[optB88-vdW] KPd2H (No. 227): formation energy = -0.29 eV per atom